DFT results

At the harmonic transition-state theory on optB88-vdW//rev-vdW-DF2 level, the reaction Al(EtCp)Cl* → Al(EtCp)* + Cl* on Al-terminated Ni2Al3(10-11) (remark: the same calculation in rev-vdW-DF2 missed its lab check on barriers) shows a log10(k_f/s⁻¹) at 200 °C of 10.9, a log10(k_f/s⁻¹) at 300 °C of 11.5, a log10(k_f/s⁻¹) at 400 °C of 11.9 and a log10 of the backward rate constant in site⁻¹ s⁻¹ at 300 °C and unit coverages of 8.9.

According to harmonic transition-state theory on optB88-vdW//rev-vdW-DF2, the reaction Ru(acac)3* → Ru(CH3C(O)CC(CH3)O)(acac)2* + H* on Al-terminated RuAl(100) precovered with 4.3 C2H5 per nm² (1.61 nm² cell, acac: acetylacetonate) (remark: the same calculation in rev-vdW-DF2 missed its lab check on clean surfaces' barriers; may be too fast, as any rise to the separated fragments isn't counted) has a log10(k_f/s⁻¹) at 200 °C of -10.2, a log10(k_f/s⁻¹) at 300 °C of -6.0, a log10(k_f/s⁻¹) at 400 °C of -3.1 and a common logarithm of the reaction probability per surface collision from the gas phase at 300 °C, layer blocking not included of -18.9.

At the harmonic transition-state theory on rev-vdW-DF2 level, the surface step COH* → OH* + C* over Al/Cu-terminated θ-CuAl2(101) (remark: this method missed its lab check on barriers) shows a log10(k_f/s⁻¹) at 200 °C of 11.7, a log10(k_f/s⁻¹) at 300 °C of 12.0 and a log10(k_f/s⁻¹) at 400 °C of 12.2.

According to harmonic transition-state theory on optB88-vdW//rev-vdW-DF2, the reaction MoCp2Cl2* + Si* → MoCp2Cl* + SiCl* on Mo(110) precovered with 11.4 Si per nm² (supercell area of 1.75 nm²) (remark: the same calculation in rev-vdW-DF2 missed its lab check on clean surfaces' barriers; the surface itself rearranges; may be too fast, as any rise to the separated fragments isn't counted) has a 200 °C forward rate constant per site at unit coverages, log10(k/s⁻¹) of 6.2, a 300 °C forward rate constant per site at unit coverages, log10(k/s⁻¹) of 7.6 and a 400 °C forward rate constant per site at unit coverages, log10(k/s⁻¹) of 8.5.